Calculated properties

Q: What does HSE06 give for wurtzite GaN with Zn on 6.25% of the cation sites and compensating vacancies on 2.08% of the N sites (stress-free, one quasi-random Ga45Zn3N47 cell) (remark: not checked against measurements)?
A: The lattice constant a is 3.199 Å and the lattice constant c is 5.193 Å.

Task: estimate the r2SCAN result for Co at the Σ5 symmetric tilt grain boundary on the (210) plane with [001] tilt axis in fcc Ir (solute swapped for an Ir atom 3.7 Å from the plane of the boundary, one per 0.83 nm² of boundary area) (remark: this method missed its lab check).
Answer: segregation energy from a substitutional site in bulk Ir (negative if bound) -0.11 eV

Q: What does r2SCAN give for the hcp Ru (112̄4)[11̄00] symmetrical tilt grain boundary containing Ta (boundary loaded with 1.55 solute atoms per nm²) (remark: this method missed its lab check)?
A: The segregation energy from its most stable site in bulk Ru (negative if bound) (most stable site) is -0.42 eV.

Q: What does B3LYP-D4/C-PCM with no outer waters give for aqueous [FeCl3(OH)]⁻ (tetrahedral, sextet)?
A: The shortest bond length from Fe to Cl is 2.247 Å, the longest bond length from Fe to Cl is 2.252 Å and the bond length from Fe to hydroxide is 1.845 Å.

Task: estimate the PBE0-D3(BJ) result for the gas-phase reaction Mo(C6H6)(CO)3 → Mo(C6H6)(CO)2 + CO.
Answer: Mo-C distance to the leaving ligand in the reactant 1.970 Å, total Wiberg-Mayer bond order to the leaving ligand 1.09, relaxed force constant of the bond that breaks 279 N/m, Bader charge on the leaving ligand in the reactant -0.34 e and electronic dissociation energy to unrelaxed fragments 257 kJ/mol

Task: estimate the LAK on r²SCAN geometries result for a Ga atom (bonded to 4 O; 3.80 Å from the defect) at an O vacancy (charge +2; the missing O was bonded to 1 In and 2 Ga; nearest metals Ga at 2.0 Å, In at 2.4 Å, Ga at 2.5 Å, Ga at 3.4 Å and Ga at 3.7 Å) in amorphous indium gallium oxide with an atomic In:Ga ratio of 1:5 (remark: such values missed their lab check; a learned potential made the glass; the structure isn't a minimum in HSE06; includes a lasting rearrangement of the glass).
Answer: quadrupole coupling C_Q of ⁷¹Ga 28.0 MHz

Task: estimate the optB88-vdW//rev-vdW-DF2 result for MoO₂(C₂H₅)Br adsorbed on the Mo(110) surface (remark: the same calculation in rev-vdW-DF2 missed its lab check).
Answer: formation energy (against Mo(s), HBr(g), CH4(g), H2O(g) and H2(g)) -3.48 eV

Q: What does PBE0-D3(BJ) on r²SCAN+rVV10 geometries give for the reaction Si-O + HF → Si-F + H-O of one molecule with one Si-O bond in amorphous Si4O5N2 (at one 1.61 Å bond picked as typical, with the attacked Si bonded to 2 O and 2 N, and the leaving O to 2 Si at an angle of 167° to the bond) (remark: the same calculation in r2SCAN+rVV10 missed its lab check on reaction energies; a learned potential made the glass)?
A: The reaction energy (from the free gas and the empty glass, negative if favourable) is 0.30 eV.

Task: estimate the r²SCAN-D4//ωB97X-D3(BJ) result for the gas-phase electron–ReH₃ collision process yielding the ReH₂⁺ fragment ion, a neutral H atom and 2 free electrons (remark: not checked against measurements; a ground state's spin is unsure).
Answer: thermochemical threshold energy at 0 K 10.23 eV

Task: estimate the r2SCAN result for Mn incorporated on the Ga sublattice (Mn_Ga) in wurtzite gallium nitride (space group No. 186) (most favourable atomic arrangement for each defect charge) (remark: not checked against measurements).
Answer: relaxation volume (charge +1, Fermi level at the valence band top) -0.1 Å³, relaxation volume (charge +1, Fermi level at the conduction band bottom) 5.6 Å³, slope of the formation energy with tensile biaxial strain in the (001) plane (charge +1, Fermi level at the valence band top) -64 meV/%, slope of the formation energy with tensile strain under uniaxial stress along [100] (charge +1, Fermi level at the valence band top, minimum over orientations) -31 meV/% and slope of the formation energy with tensile strain under uniaxial stress along [100] (charge +1, Fermi level at the valence band top, maximum over orientations) -2 meV/%

Q: What does ωB97M-V//r²SCAN+rVV10 give for the reaction O-H* + SiH3Cl → O-SiH3* + HCl on amorphous SiO₂ with 4.1×10¹⁴ OH/cm² (1.45 nm² periodic slab model) (remark: r2SCAN+rVV10 missed its lab check on barriers; one patch of a glass that a learned potential made; the adsorbed and transition states count from slightly different forms of the surface; the reference surface relaxed to a lower form; the slab has a lower form)?
A: The activation barrier (from the adsorbed state) is 1.04 eV.

Task: estimate the r²SCAN ΔSCF result for an O self-interstitial (Oᵢ) in InGaZnO₄ (IGZO) (space group No. 10) (Ga and Zn ordered in rows, charge -2, atom: O with 1 Ga at 1.87 Å, 3 Zn at 1.97 to 2.19 Å and 1 O at 2.42 Å, part of the defect) (remark: such values missed their lab check).
Answer: core-level O 1s binding-energy shift (relative to the mean over O's sites in the perfect crystal) -2.23 eV, initial-state part of the O 1s shift (relative to the mean over O's sites in the perfect crystal) -2.16 eV and final-state (screening) part of the O 1s shift (relative to the mean over O's sites in the perfect crystal) -0.07 eV

Task: estimate the r²SCAN with half a core hole result for an O atom (neighbours In at 2.05 Å (which has 6 O), In at 2.10 Å (5 O), In at 2.19 Å (6 O), In at 2.28 Å (5 O)) in a-InGaZnO (In:Ga:Zn = 1:2:1) (quenched, defect-free, sample ID 3, 1 eV broadening applied, energy calibrant: measured ZnO peak) (remark: such values missed their lab check; a learned potential made the glass).
Answer: onset of the O K-edge absorption (where the cross-section reaches 0.25 Mb) 531.74 eV, centroid of the O K-edge absorption (over 528 to 548 eV) 538.57 eV, peak energy of the O K-edge absorption (1st of 3 peaks) 533.6 eV, peak energy of the O K-edge absorption (2nd of 3 peaks) 537.4 eV and peak energy of the O K-edge absorption (3rd of 3 peaks) 541.6 eV

Q: What does r²SCAN ΔSCF on r²SCAN+rVV10 geometries give for an I atom (in HfI2; bonded to Hf) of the adsorbed product of the step O-H* + O-HfI3* → (O)2HfI2* + HI (earlier: HfI4 binds at O-H and loses I as HI) on HfO₂(1̄11) (monoclinic, hydroxylated, 2.3 terminal OH nm⁻² + 2.3 bridging OH nm⁻²) (at a coverage of 0.76/nm²) (remark: its lab check passed, but had no case like this; the product may have lower forms)?
A: The core-level I 3d5/2 binding energy (from the vacuum level of the adsorbate-free surface, calibrated to one measured line) is 624.15 eV.

Q: What does r²SCAN molecular dynamics give for one impact of a neutral 35 eV Ar atom on chlorine-terminated silicon (100) in the 2×1 reconstruction (one Cl at each end of every dimer) (incident along the normal, aimed at a point 0.1 Å from the highest atom, which is Cl, on a line that passes 0.10 Å from Cl 1.9 Å above the top and 0.67 Å from Si at the top, slab at 0 K, depths below the host's highest atom, negative above it) (remark: one trajectory, not a mean)?
A: The kinetic energy of the slab (at 522.4 fs) is 7.03 eV.

Task: estimate the PBE0-D3(BJ)//ωB97X-D3(BJ) result for the removal of one chlorine atom from an isolated TaCl₄ molecule to leave TaCl₃ (remark: not checked against measurements; a ground state's spin is unsure).
Answer: bond dissociation energy at 0 K 4.41 eV

Task: estimate the HSE06+rVV10 on r²SCAN+rVV10 geometries result for single Y atom on a pristine 2D InSe sheet, one monolayer thick and freestanding (remark: the same calculation in r2SCAN+rVV10 missed its lab check; may not be converged).
Answer: energy relative to the free atom (at the transition state for passing through) -2.17 eV

Q: What does r2SCAN give for interstitial O in amorphous In-Ga-Zn oxide (In:Ga:Zn = 1:1:4) (at a site where it rests at charge 0 as a peroxide ion, with O bonded to Zn at 1.94 Å, Zn at 1.94 Å, In at 2.54 Å, and O bonded to In at 2.12 Å, Zn at 2.21 Å) (remark: a learned potential made the glass; not checked against measurements, and a related check on crystals missed; a single hole may be bound too weakly; one site in one model; a lower form of another sort isn't counted)?
A: The transition level below conduction band (0/-1) is 0.43 eV, the transition level below conduction band (-1/-2) is 1.13 eV, the transition level above valence band (0/-1) is 0.73 eV and the transition level above valence band (-1/-2) is 0.03 eV.

Task: estimate the PBEsol (partly with r²SCAN force constants) + T-matrix and Boltzmann transport result for interstitial Al in beta-Si3N4 (space group P63/m) (charge +3, no free-carrier scattering, 1e20 defects/cm³) (remark: the same calculation in r2SCAN missed its lab check on dopants that give free carriers; the defect's scattering is probably a little low; this method makes the pure crystal's conductivity far too high).
Answer: lattice thermal conductivity at 300 K (perpendicular to c) 69.4 W/(m K) and lattice thermal conductivity at 300 K (along c) 142 W/(m K)

Q: What does r²SCAN + a Boltzmann size-effect model give for TiPt8 (space group I4/mmm) ((101) top surface, current in that plane and perpendicular to [11-1], single crystal with fully diffuse surfaces) (remark: not checked against measurements; its bulk resistivity comes from a calculation that missed its lab check)?
A: The square-wire resistivity at 295 K (5 nm wide) is 30.5 μΩ cm, the square-wire resistivity at 295 K (10 nm wide) is 21.6 μΩ cm and the square-wire resistivity at 295 K (20 nm wide) is 17.0 μΩ cm.

Q: What does HSE06 give for a Cl–vacancy defect pair (Cl_O–V_O) in α-alumina (most favourable atomic arrangement for each defect charge) (remark: the pair may not be bound; the supercell may bias an open shell's anisotropy; not checked against measurements)?
A: The change in formation energy at a hydrostatic volume change of -1.5% (charge +2, Fermi level at the valence band top) is 323 meV, the change in formation energy at a hydrostatic volume change of +1.5% (charge +2, Fermi level at the valence band top) is -322 meV, the change in formation energy at -2% biaxial strain in the (001) plane (charge +2, Fermi level at the valence band top) is 800 meV, the change in formation energy at +2% biaxial strain in the (001) plane (charge +2, Fermi level at the valence band top) is -410 meV, the change in formation energy at -1% strain under uniaxial stress along [100] in the most favourable orientation (charge +2, Fermi level at the valence band top) is 108 meV and the change in formation energy at +1% strain under uniaxial stress along [100] in the most favourable orientation (charge +2, Fermi level at the valence band top) is -125 meV.

Task: estimate the transition-state theory on r²SCAN+rVV10 result for H2 adsorbed on amorphous Ta₂O₅ surface with 4.7 OH groups per nm² on which MoCl₅ has dissociated into adsorbed MoCl₄ and Cl (one O atom moves from the surface to Mo as the product relaxes) (1.27 nm² periodic slab model) (remark: not checked against measurements; one patch of a glass that a learned potential made; the precursor's own reaction is doubtful; the reference surface relaxed to a lower form; the slab has a lower form).
Answer: Arrhenius activation energy of molecular desorption (250 °C) 0.01 eV, log10 of the prefactor of molecular desorption in s⁻¹ (250 °C) 12.6, log10 of the rate constant of molecular desorption in s⁻¹ (150 °C) 12.5, log10 of the rate constant of molecular desorption in s⁻¹ (250 °C) 12.5, log10 of the rate constant of molecular desorption in s⁻¹ (350 °C) 12.5 and log10 of the rate constant of molecular desorption in s⁻¹ (450 °C) 12.5

Task: estimate the r²SCAN-D4/SMD//B3LYP-D4 with 12 explicit outer waters result for the reaction of [GeF₂(OH)₂(H₂O)₂] with HF in water to give [GeF₃(OH)(H₂O)₂] and H₂O (remark: not checked against measurements, and ωB97M-V/SMD's mean absolute error on binding constants is 1.8 log units).
Answer: log10 of the equilibrium constant at 25 °C 4.8

Q: What does ωB97M-V/SMD//B3LYP-D4 give for the aqueous cleavage of the Sn-O bond of Sn(CH3)(OH)2-OSn(OH)2CH3 (a cluster model of a tin-oxo resist) by HF2⁻ with NH4⁺ (1 M pre-complexed etchant, +3 explicit H2O, new metal-ligand bond forms first) (remark: this method missed its lab check; the change with temperature is unreliable; the metal has fewer neighbors than in many solids, so may react far more easily than its film; the metal may hold too few waters; ωB97M-V's barriers on metals are below measured ones; forms with a further bridge, which can be much lower, were left out)?
A: The Gibbs energy barrier at 80 °C (largest rise from the reactants or any minimum reached first) is 40.3 kJ/mol and the log10 of the Eyring rate per bond in s⁻¹ (80 °C, 1 mol/L of preassociated etchant) is 6.9.